Relaxed structures from a DFT study of Si on Al's site at the As core of the 90° Shockley partial in AlAs (F-43m)

They can include metastable forms and reference structures, such as a clean host or a free molecule. Learned potentials proposed many of the starting structures, and made any amorphous part.

The defect in the dipole's cell (Al287As288Si, charge -3), relaxed in r2SCAN:
576
Lattice="19.6482 -19.728 0.0167 22.0094 19.728 -0.0284 0 0 16.0645" pbc="T T T"
As 20.451 -16.862 0.027
Al 22.741 -16.028 0.022
As 15.657 -13.597 0.011
As 22.638 -13.566 0.01
Al 17.982 -12.759 0.012
As 10.979 -10.311 0.011
As 17.962 -10.29 0.007
Al 20.285 -9.462 0.004
As 20.318 -6.999 0.004
Al 22.638 -6.168 -0.001
Al 8.607 -6.135 0.011
As 8.517 -3.676 0.018
As 22.748 -3.709 0.004
As 36.23 -3.739 -0.002
Al 3.816 -2.877 0.015
Al 18.191 -2.871 0
Al 31.848 -2.906 -0.007
As 32.249 -0.497 0.038
As 18.559 -0.426 -0.006
As 25.339 -0.419 0.013
As 38.164 -0.431 0.003
Al 35.724 0.256 0.016
Al 1.141 0.408 0.047
Al 7.939 0.399 0.041
As 35.433 2.754 -0.013
As 21.192 2.876 -0.01
Al 23.528 3.702 -0.012
Al 37.747 3.656 -0.006
Al 16.697 3.774 -0.01
As 30.632 6.065 -0.007
As 23.637 6.164 -0.014
Al 32.976 6.907 -0.012
Al 19.056 7.015 -0.015
Al 25.969 6.979 -0.016
As 25.999 9.443 -0.016
Al 21.369 10.277 -0.017
Al 28.33 10.259 -0.017
As 21.319 12.734 -0.018
As 28.298 12.729 -0.019
Al 16.692 13.552 -0.02
Al 23.628 13.551 -0.017
As 23.518 16.01 -0.015
Al 18.845 16.852 -0.018
As 3.472 -0.427 0.09
Al 13.978 0.624 0.251
Al 11.655 0.612 1.361
Al 12.184 -6.071 1.948
As 12.252 -3.583 1.858
As 28.756 -0.423 1.932
As 10.976 2.939 1.92
As 16.975 -16.863 2.016
Al 19.28 -16.031 2.023
As 19.172 -13.568 2.015
As 26.073 -13.526 1.988
Al 14.454 -12.808 2.018
Al 21.481 -12.743 2.013
As 14.46 -10.311 2.01
As 21.446 -10.282 2.008
As 28.339 -10.272 1.984
Al 16.795 -9.468 2.015
Al 30.654 -9.506 1.986
Al 9.827 -9.422 2.017
Al 23.753 -9.447 2.005
As 30.644 -7.08 1.981
As 16.837 -6.993 2.019
As 23.778 -6.991 2.003
As 9.837 -6.922 2.014
Al 19.174 -6.168 2.014
Al 26.091 -6.175 1.993
Al 32.926 -6.236 2.006
As 32.903 -3.81 2.008
As 5.035 -3.684 2.029
As 19.3 -3.704 2.022
As 26.18 -3.714 1.99
Al 21.64 -2.867 2.015
Al 28.499 -2.924 1.974
Al 14.693 -2.817 1.986
Al 35.14 -2.845 2.03
As 21.938 -0.412 2.028
Si 31.088 0.237 2.008
Al 17.543 0.415 2.039
Al 24.268 0.432 2.028
Al 39.315 0.401 1.987
As 31.689 2.638 1.999
As 4.24 2.865 2.008
As 17.775 2.878 2.002
As 24.661 2.877 2.011
Al 34.196 3.462 1.995
Al 20.085 3.706 2.015
Al 27.022 3.696 2.011
Al 6.498 3.755 1.965
Al 13.242 3.804 1.965
As 34.127 6.003 1.993
As 13.301 6.239 1.993
As 20.182 6.169 2
As 27.128 6.16 2.003
Al 29.484 6.942 2.001
Al 8.72 7.018 1.95
Al 15.604 7.017 1.991
Al 22.501 6.985 2.008
As 22.523 9.45 1.998
As 29.512 9.433 1.993
As 15.602 9.462 1.988
Al 17.901 10.28 1.991
Al 24.844 10.268 2.003
As 17.85 12.728 1.988
As 24.81 12.736 1.998
Al 20.144 13.556 1.989
Al 27.13 13.577 1.996
As 20.028 16.008 1.984
Al 22.315 16.842 1.986
As 22.005 19.297 1.995
Al 7.357 -2.8 2.061
As 34.684 -0.47 2.105
As 15.267 -0.421 2.064
Al 4.664 0.418 2.07
As 7.042 -0.348 2.185
As 11.793 -0.39 3.673
Al 11.196 -2.763 3.926
Al 27.693 0.424 3.938
Al 9.872 3.79 3.949
As 20.448 -16.859 4.031
Al 22.745 -16.031 4.031
As 15.691 -13.568 4.02
As 22.634 -13.572 4.019
Al 18.01 -12.743 4.021
Al 24.93 -12.743 4.01
As 10.989 -10.293 4.018
As 17.979 -10.279 4.017
As 24.883 -10.292 4.008
Al 20.299 -9.455 4.015
Al 27.186 -9.488 3.995
Al 13.311 -9.415 4.007
As 27.175 -7.052 3.999
As 20.333 -6.994 4.014
As 13.329 -6.92 3.989
Al 29.49 -6.323 3.981
Al 22.65 -6.158 4.01
Al 15.687 -6.127 4.025
Al 8.681 -6.02 4.026
As 29.49 -3.911 3.963
As 15.787 -3.658 4.037
As 22.769 -3.702 4.011
As 36.267 -3.739 4.026
As 8.713 -3.502 4.037
Al 31.74 -3.057 4.003
Al 3.791 -2.881 4.026
Al 18.169 -2.851 4.03
Al 25.094 -2.876 4.002
As 3.454 -0.426 4.025
As 25.385 -0.422 4.021
As 38.299 -0.424 4.037
Al 1.126 0.411 4.016
Al 14.087 0.396 4.036
Al 35.954 0.36 3.958
As 28.207 2.84 4.009
As 35.504 2.825 3.999
As 14.328 2.871 3.96
As 21.218 2.875 4.029
As 7.573 3.013 3.999
Al 30.624 3.575 4.021
Al 16.626 3.7 3.998
Al 37.809 3.692 3.99
As 30.656 6.073 4.005
As 9.864 6.235 3.953
As 16.721 6.162 3.997
As 23.658 6.158 4.021
Al 32.997 6.933 3.991
Al 12.16 7.032 3.994
Al 19.026 6.988 4.004
Al 25.996 6.965 4.036
As 19.045 9.447 4
As 26.028 9.447 4.013
As 12.15 9.466 3.994
Al 14.454 10.263 3.999
Al 21.352 10.272 4.002
Al 28.357 10.299 4.002
As 14.422 12.701 4.002
As 21.308 12.73 3.999
As 28.36 12.791 3.998
Al 16.707 13.547 4.003
Al 23.615 13.552 4
As 23.497 16.01 3.998
Al 18.885 16.848 4.004
As 18.555 -0.406 4.099
Al 20.899 0.42 4.081
Al 23.564 3.687 4.052
As 31.269 -0.623 4.271
Al 8.056 0.613 4.277
Al 10.374 0.607 5.386
As 29.002 -0.622 5.686
As 10.987 2.942 5.936
As 16.988 -16.844 6.04
Al 19.295 -16.025 6.042
As 19.179 -13.562 6.033
As 26.067 -13.526 6.034
Al 14.534 -12.717 6.026
Al 21.487 -12.744 6.03
As 21.445 -10.284 6.025
As 28.337 -10.271 6.005
As 14.499 -10.244 6.014
Al 23.75 -9.455 6.015
Al 30.647 -9.48 6.018
Al 9.833 -9.415 6.025
Al 16.83 -9.436 6.024
As 16.865 -6.973 6.019
As 23.766 -7.004 6.017
As 30.627 -7.046 6.017
As 9.838 -6.918 6.03
Al 19.199 -6.156 6.023
Al 26.076 -6.197 6.009
Al 32.919 -6.224 6.022
Al 12.184 -6.065 6.016
As 26.135 -3.752 6.015
As 32.862 -3.779 6.036
As 5.01 -3.709 6.024
As 19.331 -3.699 6.02
As 12.241 -3.575 6.02
Al 28.45 -3.015 5.958
Al 21.674 -2.862 6.032
Al 35.111 -2.887 6.014
Al 7.321 -2.816 6.029
As 34.902 -0.423 6.009
Al 39.387 0.43 6.036
Al 32.617 0.464 6.003
As 4.221 2.871 6.032
As 17.742 2.876 6.016
As 32.009 2.87 5.978
Al 13.272 3.741 5.975
Al 20.064 3.699 6.022
Al 34.341 3.711 5.993
Al 6.492 3.753 6.031
As 27.17 6.093 6.041
As 13.292 6.194 5.99
As 20.17 6.164 6.013
As 34.223 6.179 6.005
Al 29.506 6.941 6.018
Al 8.719 7.014 5.971
Al 15.593 6.997 6.003
Al 22.489 6.985 6.017
As 15.602 9.444 6.001
As 22.516 9.449 6.01
As 29.519 9.434 6.007
Al 17.899 10.274 6.009
Al 24.837 10.266 6.012
As 17.858 12.726 6.011
As 24.8 12.729 6.006
Al 20.152 13.56 6.011
Al 27.119 13.562 6
As 20.045 16.015 6.016
Al 22.333 16.851 6.015
As 22.075 19.313 6.031
Al 14.653 -2.791 6.063
As 6.759 -0.414 6.104
As 22.069 -0.422 6.051
Al 4.484 0.408 6.071
Al 17.36 0.427 6.082
Al 24.448 0.359 6.148
As 24.736 2.834 6.051
Al 27.125 3.597 6.072
As 14.975 -0.343 6.188
As 10.227 -0.406 7.682
Al 10.833 -2.788 7.936
Al 9.886 3.774 7.949
As 22.635 -13.566 8.042
As 15.704 -13.54 8.044
Al 18.022 -12.729 8.044
Al 24.922 -12.706 8.03
As 17.984 -10.263 8.039
As 24.886 -10.261 8.027
As 11.007 -10.243 8.041
Al 27.195 -9.464 8.014
Al 13.339 -9.413 8.027
Al 20.303 -9.449 8.036
As 20.333 -6.988 8.036
As 27.19 -7.023 8.021
As 13.368 -6.942 8.005
Al 22.653 -6.163 8.031
Al 29.493 -6.236 8.023
Al 8.609 -6.134 8.042
Al 15.717 -6.139 8.029
As 29.485 -3.798 8.022
As 8.516 -3.675 8.05
As 15.845 -3.683 8.026
As 22.781 -3.712 8.033
As 36.246 -3.72 8.029
Al 3.821 -2.873 8.05
Al 18.206 -2.862 8.032
Al 31.731 -2.898 8.015
Al 25.093 -2.815 8.028
As 25.742 -0.47 8.039
As 18.578 -0.419 8.025
As 31.586 -0.425 7.975
As 38.266 -0.409 8.036
Al 29.212 0.34 8.017
Al 20.91 0.413 8.023
Al 35.937 0.435 8.039
As 28.475 2.748 8.022
As 7.634 2.878 8.013
As 21.21 2.872 8.024
As 35.513 2.889 8.027
As 14.405 3.023 8.011
Al 30.809 3.649 8.023
Al 23.558 3.689 8.025
Al 37.831 3.718 8.026
Al 16.687 3.775 8.023
As 30.723 6.131 8.016
As 9.857 6.218 7.976
As 16.749 6.219 8.018
As 23.646 6.156 8.02
Al 12.16 7.005 7.998
Al 19.049 7.018 8.019
Al 25.986 6.956 8.021
Al 33.042 7 8.02
As 12.149 9.445 8.002
As 26.007 9.428 8.017
As 19.06 9.469 8.016
Al 14.452 10.25 8.007
Al 21.366 10.285 8.018
Al 28.332 10.262 8.014
As 14.421 12.691 8.003
As 21.322 12.742 8.018
As 28.3 12.732 8.012
Al 16.7 13.553 8.012
Al 23.63 13.561 8.018
As 23.522 16.018 8.021
Al 18.871 16.856 8.016
As 20.443 -16.856 8.062
Al 22.737 -16.028 8.056
As 3.478 -0.422 8.127
Al 1.149 0.417 8.089
Al 7.936 0.401 8.073
Al 13.968 0.626 8.283
Al 11.649 0.613 9.395
As 12.253 -3.578 9.891
Al 24.417 0.359 9.916
As 26.071 -13.523 10.022
As 21.444 -10.284 10.044
As 28.337 -10.266 10.02
As 14.499 -10.242 10.046
Al 23.75 -9.457 10.042
Al 30.649 -9.485 10.024
Al 16.828 -9.429 10.05
As 30.628 -7.051 10.027
As 23.767 -7.007 10.041
As 9.84 -6.913 10.05
Al 19.193 -6.151 10.045
Al 26.076 -6.2 10.037
Al 32.92 -6.231 10.019
Al 12.188 -6.063 9.984
As 26.134 -3.756 10.035
As 32.863 -3.793 9.991
Al 21.665 -2.857 10.031
Al 35.105 -2.888 10.042
Al 14.695 -2.814 10.016
As 22.023 -0.414 10.029
Al 32.591 0.433 9.977
As 24.734 2.832 10
As 4.237 2.867 10.043
As 10.971 2.941 9.952
As 17.769 2.879 10.028
Al 27.133 3.586 9.984
Al 20.078 3.708 10.029
Al 6.496 3.756 9.999
Al 13.237 3.807 9.996
As 27.171 6.087 9.998
As 13.297 6.243 10.022
As 20.178 6.171 10.026
As 34.223 6.176 10.033
Al 29.505 6.947 10.014
Al 8.719 7.022 9.985
Al 15.601 7.016 10.024
Al 22.496 6.991 10.024
As 29.52 9.438 10.019
As 15.602 9.46 10.021
As 22.523 9.455 10.025
Al 17.9 10.281 10.021
Al 24.844 10.275 10.022
As 17.853 12.731 10.018
As 24.811 12.741 10.027
Al 20.147 13.561 10.022
Al 27.133 13.579 10.028
As 20.033 16.016 10.023
Al 22.321 16.847 10.024
As 22.013 19.304 10.042
As 16.979 -16.843 10.076
Al 19.288 -16.024 10.071
As 19.176 -13.562 10.057
Al 14.532 -12.716 10.058
Al 21.484 -12.744 10.051
Al 9.833 -9.409 10.056
As 16.857 -6.963 10.052
As 5.037 -3.682 10.064
As 19.321 -3.691 10.051
Al 28.449 -3.021 10.088
Al 7.359 -2.799 10.095
As 15.263 -0.418 10.091
As 34.889 -0.423 10.065
Al 4.665 0.42 10.109
Al 17.538 0.416 10.058
Al 39.334 0.427 10.062
As 32.007 2.855 10.053
Al 34.333 3.704 10.057
As 7.043 -0.347 10.22
As 29.009 -0.626 10.352
As 31.226 -0.628 11.675
As 11.793 -0.389 11.707
Al 24.929 -12.745 12.048
As 24.882 -10.295 12.047
Al 27.185 -9.49 12.036
Al 13.313 -9.41 12.049
As 27.172 -7.056 12.045
As 13.331 -6.916 12.026
Al 22.648 -6.16 12.047
As 22.766 -3.704 12.046
As 36.255 -3.735 12.039
Al 31.719 -3.032 11.994
Al 25.091 -2.878 12.048
Al 11.197 -2.763 11.96
As 25.381 -0.425 12.022
Al 20.902 0.418 12.047
As 28.229 2.825 12.038
As 14.327 2.871 11.989
As 21.218 2.873 12.029
As 7.573 3.013 12.032
Al 30.653 3.589 12.03
Al 16.625 3.701 12.027
Al 23.565 3.684 12
Al 9.872 3.791 11.983
As 30.658 6.087 12.02
As 9.863 6.236 11.986
As 16.721 6.162 12.029
As 23.66 6.155 12.02
Al 32.998 6.945 12.042
Al 12.16 7.033 12.025
Al 19.026 6.989 12.031
Al 25.999 6.964 12.001
As 19.044 9.448 12.03
As 26.029 9.446 12.019
As 12.148 9.467 12.024
Al 14.451 10.268 12.025
Al 21.352 10.272 12.03
Al 28.359 10.297 12.027
As 14.415 12.707 12.018
As 21.307 12.731 12.031
As 28.361 12.789 12.029
Al 16.7 13.55 12.025
Al 23.615 13.552 12.031
As 23.497 16.01 12.034
Al 18.871 16.853 12.034
As 20.447 -16.859 12.077
Al 22.745 -16.032 12.07
As 15.69 -13.567 12.068
As 22.632 -13.573 12.059
Al 18.008 -12.743 12.067
As 10.991 -10.284 12.062
As 17.979 -10.279 12.055
Al 20.298 -9.456 12.053
As 20.332 -6.995 12.05
Al 29.486 -6.321 12.061
Al 15.688 -6.124 12.059
Al 8.682 -6.021 12.063
As 29.479 -3.915 12.085
As 15.788 -3.656 12.068
As 8.714 -3.502 12.072
Al 3.791 -2.881 12.062
Al 18.171 -2.85 12.052
As 3.452 -0.427 12.064
As 18.557 -0.406 12.108
As 38.242 -0.42 12.07
Al 1.123 0.411 12.068
Al 14.088 0.397 12.066
Al 27.697 0.402 12.123
As 35.49 2.836 12.068
Al 37.8 3.691 12.065
Al 35.878 0.366 12.151
Al 8.059 0.614 12.311
Al 10.376 0.608 13.419
As 28.338 -10.278 14.041
Al 32.914 -6.217 14.04
As 32.874 -3.785 14.015
Al 35.121 -2.855 14.039
As 34.615 -0.485 14.028
Al 31.119 0.266 14.034
Al 24.305 0.426 14.037
As 31.751 2.713 14.038
As 10.99 2.942 13.968
As 17.746 2.874 14.041
As 24.671 2.875 14.037
Al 13.276 3.738 14.007
Al 20.069 3.696 14.033
Al 27.029 3.696 14.018
As 34.143 6.044 14.046
As 13.296 6.191 14.019
As 20.174 6.161 14.037
As 27.133 6.16 14.032
Al 29.49 6.938 14.034
Al 8.719 7.009 14.007
Al 15.595 7.001 14.035
Al 22.495 6.978 14.029
As 22.518 9.442 14.034
As 29.514 9.431 14.038
As 15.599 9.45 14.031
Al 17.898 10.277 14.037
Al 24.839 10.259 14.028
As 17.849 12.728 14.037
As 24.8 12.723 14.033
Al 20.144 13.559 14.041
Al 27.118 13.558 14.031
As 20.03 16.013 14.045
Al 22.319 16.847 14.048
As 16.976 -16.864 14.096
Al 19.281 -16.034 14.087
As 19.171 -13.57 14.075
As 26.067 -13.528 14.069
Al 14.462 -12.79 14.066
Al 21.481 -12.747 14.068
As 14.466 -10.299 14.05
As 21.443 -10.285 14.062
Al 16.801 -9.467 14.059
Al 23.749 -9.451 14.051
Al 30.649 -9.499 14.058
Al 9.828 -9.424 14.067
As 30.637 -7.074 14.065
As 16.847 -6.998 14.053
As 23.769 -6.996 14.056
As 9.836 -6.925 14.068
Al 19.181 -6.171 14.055
Al 26.081 -6.183 14.052
Al 12.181 -6.07 14.053
As 5.01 -3.713 14.057
As 19.311 -3.711 14.052
As 26.161 -3.73 14.061
As 12.241 -3.58 14.055
Al 21.649 -2.873 14.051
Al 28.468 -2.921 14.069
Al 7.321 -2.817 14.062
Al 14.652 -2.793 14.095
As 28.737 -0.47 14.11
As 6.762 -0.416 14.137
As 21.987 -0.424 14.057
Al 4.488 0.405 14.106
Al 17.366 0.425 14.102
Al 39.33 0.401 14.09
As 4.226 2.868 14.066
Al 34.18 3.521 14.06
Al 6.495 3.751 14.066
As 22.04 19.307 14.066
As 14.98 -0.345 14.216
As 10.231 -0.407 15.715
Al 27.202 -9.456 16.047
As 13.353 -6.975 16.038
Al 10.834 -2.79 15.969
Al 27.647 0.435 16.031
As 7.637 2.875 16.045
As 28.137 2.86 16.047
As 14.413 3.022 16.043
Al 30.547 3.564 16.028
Al 9.89 3.771 15.982
As 9.86 6.213 16.008
As 16.755 6.219 16.049
Al 12.166 6.992 16.03
As 12.158 9.426 16.034
As 19.061 9.467 16.047
Al 14.451 10.258 16.039
As 14.411 12.698 16.034
Al 24.924 -12.702 16.062
As 24.892 -10.255 16.06
Al 13.308 -9.457 16.06
As 27.209 -7.01 16.053
Al 15.7 -6.16 16.062
Al 29.518 -6.222 16.057
As 29.575 -3.781 16.051
As 15.833 -3.699 16.059
Al 25.067 -2.874 16.059
Al 20.878 0.423 16.055
